## AlPt$_{4}$La$_{2}$GeSi$_{2}$ (P2$_{1}$/m), 2/2 SL
optB88-vdW results
remark: doubtful: it includes the strain energy of another functional's geometry
E$_{f}$: -1.0 eV/atom

## Fe$_{3}$Mn$_{3}$Ge$_{2}$ (P$\bar{6}$m2)
LDA results
remark: doubtful: it includes the strain energy of another functional's geometry
E$_{f}$: 0.0 eV/atom

## Li4Hf2TaV (Pmm2), 2 + 2 superlattice
GGA-PBEsol results
E$_{f}$: 0.4 eV/atom

## MoSTe (R3m)
PET-OMat-S+D3(BJ) (machine-learned potential) results
E$_{f}$: -0.6 eV/atom